Computed values

At the RPBE level, C_i at the Σ5 (310)[001] STGB in fcc Cu (1 C/(0.20 nm² GB), tension ⊥ GB, T = 0 K, fixed lateral cell, 40-site bicrystal, min. width 3.6 Å, GB–GB distance 12 Å, ε vs. clean bicrystal length, tension > 0) (remark: not fully relaxed) shows an axial stress at an applied strain of 21% of 7.9 GPa, an axial stress at an applied strain of 24% of 7.9 GPa and an axial stress at an applied strain of 27% of 8.3 GPa.